DFT results

HSE06 on r2SCAN+rVV10 geometries gives an AP-stacked CdI<sub>2</sub>-type ZnBr<sub>2</sub>-on-SnSe<sub>2</sub> bilayer in the AbC AcB registry (sites lettered from the bottom, anions in capitals, strained to a common lattice) (remark: not checked against measurements) a valence-band maximum (VBM) aligned to the vacuum above the slab (at a fraction 0.24 of the Γ→M line) of -6.360 eV, a contribution of layer 1 from the bottom to the valence band maximum of 100 %, a contribution of layer 2 from the bottom to the valence band maximum of 0.00 %, a M-point conduction-band minimum (CBM) measured from the upper-surface vacuum level of -4.916 eV, a contribution of layer 1 from the bottom to the conduction band minimum of 98 % and a contribution of layer 2 from the bottom to the conduction band minimum of 2 %.

optB86b-vdW gives a bilayer of α-In2Se3-type In2Te3 (fourfold side down) in AbBcA BcCaB stacking (sites lettered from the bottom, anions in capitals) (remark: not checked against measurements; rough, as the gap is nearly or fully closed; a layer's own planes slip at some shifts, so it may keep its form only by symmetry) a valence band edge E<sub>v</sub> relative to the vacuum above the top surface of -5.597 eV and a vacuum-aligned CBM (top-side vacuum reference) of -5.564 eV.

DFT-LDA predicts that a bilayer of H-WSTe (S-W-Te from the bottom) in AbA BcB stacking (sites lettered from the bottom, anions in capitals) (remark: not checked against measurements) has a valence band edge E<sub>v</sub> relative to the vacuum above the top surface of -3.509 eV and a vacuum-aligned CBM (top-side vacuum reference) of -3.286 eV.

HSE06 on r2SCAN+rVV10 geometries gives P-AlSe/SnS<sub>2</sub> with GaSe-type AlSe above SnS<sub>2</sub>, AbC BccB stacking (sites lettered from the bottom, anions in capitals, strained to a common lattice) (remark: not checked against measurements) a VBM energy at 0.33 of the way from Γ to K, with the vacuum level above the slab set to zero of -6.352 eV, a contribution of layer 1 from the bottom to the valence band maximum of 6 %, a contribution of layer 2 from the bottom to the valence band maximum of 94 %, a M-point conduction-band minimum (CBM) measured from the upper-surface vacuum level of -4.977 eV, a contribution of layer 1 from the bottom to the conduction band minimum of 99 % and a contribution of layer 2 from the bottom to the conduction band minimum of 1 %.